First-principles data

[PBEsol] MgCdZn2S4 (P3m1): volume per atom = 21.3 Å^3/atom
[MACE-MPA-0 (machine-learned potential)] Ti2NbAl3 (P-3m1): lowest optical-branch frequency at the BZ center (negative for an imaginary mode) = 80.31 cm^-1
[HSE06@PBE] cubic SnS2(0 0 1) surface (#227), 7.8 Å film: theoretical VBM–CBM gap = 1.95 eV [measured: SnS2 (P-3m1): band gap 2.1 eV (n-type)]
[PET-OMat-S (machine-learned potential)] orthorhombic ZrMoP2(0 1 0) surface (#44), 3.4 Å film: surface energy γ = 1.85 J/m^2
[r²SCAN] Mg2Zn2S3Se (P3m1), As substituting for Se, 1 in 4 (remark: doubtful: the moment doesn't fit the electron count, so bands are partly filled on this k-mesh): cell spin magnetic moment = 0.556 Bohr magnetons, maximum site-projected spin moment = 0.132 Bohr magnetons
[PBE] rhombohedral ordered LiTa0.5Nb0.5O3 (#148), Nb-site Zr (Zr_Nb), 1 in 4: lattice constant a = 5.227 Å, c-axis length = 13.96 Å, mean distance between the dopant and its 6 nearest neighbours = 2.090 Å, relative variation of the volume per atom = 1.412 %
[PBE] monoclinic ordered HfGe0.5Si1.5N4 (#6): volume per atom = 12.8 Å^3/atom
[PW91] Ir2PdNiSi2Ge2 (Pm) (remark: doubtful: it includes the strain energy of another functional's geometry): Ir2PdNiSi4–Ir2PdNiGe4 mixing energy (Pm endmembers as reference) = 38.80 meV atom⁻¹
[PBEsol+D3] GaAl2BP4 (Pmm2): theoretical widest DOS gap near the Fermi level EF = 0.770 eV, theoretical electronic gap between occupied and empty levels = 0.770 eV
[PBE+U] monoclinic CoNiBr4 (#12), free-standing 2D crystal, 2 layers: maximum site-projected spin moment = 2.606 Bohr magnetons
[PBE] cubic BAs(1 1 0) surface, 6.8 Å film (remark: doubtful: it includes the strain energy of another functional's geometry): surface energy γ = 1.47 J/m^2
[PET-OMAD-S (machine-learned potential)] tetragonal YScInN3 (#107): lowest optical-branch frequency at the BZ center (negative for an imaginary mode) = 112.3 cm^-1